1. Bi<sub>4</sub>As<sub>2</sub>O<sub>3</sub> (space group No. 164): mTASK hole effective mass m<sub>h</sub>* harmonically averaged over directions 0.401 m0
2. La<sub>4</sub>SnSiGe<sub>4</sub> (space group No. 83): optPBE-vdW average volume per atom 26.1 A^3/atom
3. Y3PbC (space group Pm-3m), -0.8% biaxial strain in the (110) plane: GGA-PBEsol calculated energy gap 0.00 eV
4. ordered Si<sub>2.5</sub>Sn<sub>1.5</sub>C (space group No. 8), -1% uniaxial strain along [010]: GGA-PBEsol average volume per atom 18.4 A^3/atom
5. NbCoSe<sub>2</sub> (space group No. 115), +3.6% biaxial strain in the (001) plane, other dimensions held: rVV10 (remark: doubtful) magnetocrystalline anisotropy K per atom (K > 0 for an easy axis) -0.042 meV/atom
6. CdS (space group No. 186), started as P63mc: GGA-PBEsol lowest ω<sub>opt</sub>(Γ) (< 0 if imaginary) 36.66 1/cm
7. Au<sub>4</sub>AgPd (space group No. 12): PET-MAD-S 1.6 (machine-learned potential) heat of formation -0.07 eV per atom
8. NiAs-type MgTe, +2% uniaxial strain along [11-20]: MN12-L calculated direct gap E<sub>g</sub>,dir 3.169 eV [measured: unstrained MgTe (zincblende, F-43m): band gap = 3.4 eV (direct, low temperature)]
9. Mn<sub>2</sub>Co<sub>3</sub>NiAu<sub>2</sub>N (space group No. 42), -0.75% biaxial strain in the (001) plane: MACE-MPA-0 (machine-learned potential) average volume per atom 12.2 A^3/atom
10. N-Nb<sub>2</sub>O<sub>5</sub>: HSE calculated energy gap 3.20 eV [measured: Nb2O5 (U3O8 type): band gap = 3.3 eV]
11. HfZr<sub>2</sub>NiSi<sub>4</sub> (space group No. 6), -2.25% biaxial strain in the (010) plane, other dimensions held: r²SCAN electronic density of states near the Fermi level (within about 0.2 eV) 0.464 states/eV per atom, strain energy 14.95 meV/atom, mean in-plane stress (negative in compression) -6.783 GPa
12. Ca<sub>4</sub>SnTe<sub>5</sub> (space group No. 139): r²SCAN unit cell dimension a 4.516 Å, lattice constant c 32.05 Å, ρ<sub>calc</sub> 4.660 g cm⁻³, mean nearest-neighbour (NN) spacing 3.193 Å, shortest Te–neighbor distance in the first coordination shell 3.193 Å, largest Te–ligand distance in the first coordination shell 3.213 Å
13. Co<sub>3</sub>SiGe<sub>2</sub> (space group No. 164): LDA (remark: doubtful) average volume per atom 11.2 A^3/atom
14. Pb<sub>4</sub>Po<sub>3</sub>Te (space group No. 221): LDA calculated direct gap E<sub>g</sub>,dir 0.324 eV
15. MnFeNi<sub>2</sub> (space group No. 47), +1.5% uniaxial strain along [001]: GGA-PBEsol (remark: not the ground state) average volume per atom 10.8 A^3/atom
16. Sr<sub>2</sub>LuBiO<sub>6</sub> (space group No. 12): HLE16 average high-frequency dielectric constant 4.036, directionally averaged long-wavelength refractive index 2.009